DFT results

adsorbate-free MgO(100), ligand transfer O* + SOF2 → O-SOF* + F*, which hands F to a top Mg atom (originally bonded to 5 O), 1.41 nm² supercell by RPBE//r2SCAN+rVV10 (remark: not checked against measurements; its electronic state is in doubt; other bonds change too; the saddle may be that of another motion) → reverse activation barrier, E$_a$,rev 0.90 eV
an As dangling bond (backed by two Ga and one In) near the interface of Al2O3 on In0.5Ga0.5As(110), 1.1 Å into the In0.5Ga0.5As from interface 2, the lower (110) face of In0.5Ga0.5As against Al2O3, total charge 0, reaction: As-H → bare As + H in a nearby bond by HISS (remark: one path at one site in one model; the bonds that change differ from those named; the products have a lower arrangement; not checked against measurements) → reverse energy barrier 0.59 eV, reaction energy, ΔE 0.44 eV
GaF$_3$(01$\bar{1}$2) slab at its fivefold-coordinated site, ligand transfer F* + HBr → Br* + HF, which hands Br to a top Ga atom (originally bonded to 5 F), 2.01 nm² supercell by HSE06-D3(BJ)//r2SCAN+rVV10 (remark: r2SCAN+rVV10 missed its lab check on barriers; a higher saddle may lie on the way; a lower path may exist; the saddle covers only a later part of the step; the saddle covers only part of the step) → reverse barrier from the adsorbed products 1.23 eV
H-passivated Al$_{0.25}$Ga$_{0.75}$N(0001), except at the reaction site, reaction Mg(C5H5)2(g) + NH2* → NH(MgC5H5)* + C5H6(g) (exchange with a surface group; the two bonds swap partners) at a surface Ga atom, fractional H surface coverage 0.75, Ga-H at a neighbouring site, slab supercell with 1.04 nm² surface area per side by HSE06-D3(BJ)//r2SCAN+rVV10 (remark: not checked against measurements; a higher saddle may lie on the way; one random arrangement of the alloy; the saddle covers only a later part of the step; the saddle covers only part of the step; the surface rearranged as it relaxed) → reverse barrier from the adsorbed products 0.62 eV
bare TiN(100), reaction RuO4 → RuO3* + O* (dissociative adsorption), 1.16 nm² cell by RPBE//r2SCAN+rVV10 (remark: r2SCAN+rVV10 missed its lab check on barriers; a higher saddle may lie on the way; other bonds change too; the saddle covers only a later part of the step; the saddle covers only part of the step) → barrier for the reverse reaction 1.15 eV
•Si≡C3 defect near the SiO$_2$/4H-SiC(11$\bar{2}$0) interface, 0.8 Å into the 4H-SiC from interface 2, total charge -1, reaction: Si-H → H in one of that atom's back bonds by HSE06 (remark: one path at one site in one model; this method missed its lab check) → reverse energy barrier 0.23 eV
Ti(0001) with 3.4 I per nm² on its terrace, etch step *TiI + *I → TiI2(g) (the Ti is an adatom, and takes I from the terrace), 1.19 nm² cell by r2SCAN+rVV10 (remark: not checked against measurements; r2SCAN+rVV10's magnetism here may be an artefact; the product is barely a minimum; the saddle may be that of another motion) → reverse barrier from the adsorbed products 0.02 eV
bare tetragonal W2N(001), of the β-Mo2N type, etch step *NH + HF(g) → F (on 1 W) + *NH-H (HF splitting its H-F bond; once the site has reacted with 1 HF), 1.46 nm² supercell by RPBE//r2SCAN+rVV10 (remark: not checked against measurements; a higher saddle may lie on the way; its electronic state is in doubt; the saddle covers only a later part of the step; the saddle covers only part of the step; the surface is metastable, as it has a lower form) → reverse activation barrier, E$_a$,rev 1.61 eV
bare zinc-blende ZnS(110), etch step *ZnF + HF(g) → *ZnF-F + H (on 1 S) (HF splitting its H-F bond; once the site has reacted with 1 HF), 1.22 nm² cell by RPBE//r2SCAN+rVV10 (remark: not checked against measurements; a barrierless path may exist; a higher saddle may lie on the way; the saddle covers only a later part of the step; the saddle covers only part of the step) → reverse activation barrier, E$_a$,rev 0.24 eV
α-cristobalite SiO2(101) with 4.9 single silanols per nm², etch step (*O)SiF3 + HCl(g) + H2O(g) → *OH + H2O(g) + SiClF3(g) (HCl breaking the last Si-O back bond, with H2O as the proton's relay; once the site has reacted with 2 HF), 1.63 nm² cell by HSE06-D3(BJ)//r2SCAN+rVV10 with a ωB97M-V cluster correction (remark: r2SCAN+rVV10 missed its lab check on barriers; a higher saddle may lie on the way; the saddle covers only a later part of the step; the saddle covers only part of the step; the saddle may be that of another motion) → reverse barrier from the adsorbed products 0.32 eV
GaN(0001) with three Cl for every four top Ga atoms, etch step *GaCl + *N + HF(g) + H2O(g) → *GaCl-F + *N-H + H2O(g), where F is shared with Ga and Ga (HF splitting its H-F bond over GaCl and N, with H2O as the proton's relay), N site with initial N–Ga bond lengths of 1.93, 1.94, 1.95 and 1.98 Å, cell area 1.05 nm² by ωB97M-V//r2SCAN+rVV10 (remark: not checked against measurements; a higher saddle may lie on the way; other bonds change too; the polar slab has an unscreened field; the product isn't quite the equation's; the saddle covers only a later part of the step; the saddle covers only part of the step) → reverse barrier from the adsorbed products 1.00 eV
otherwise clean GaAs(001)-c(4×4)β, reaction C(CH3)3* → H* + CH2C(CH3)2(g) (β-hydride elimination; the group's β H atom goes to a surface As atom that is two bonds from its site) at the two atoms of one dimer (As-C(CH3)3 and bare As), the dimer is the middle one of its block, 1.28 nm² cell by rev-vdW-DF2//r2SCAN+rVV10 (remark: not checked against measurements; a higher saddle may lie on the way; other bonds change too; the saddle covers only part of the step) → reverse barrier from the adsorbed products 0.43 eV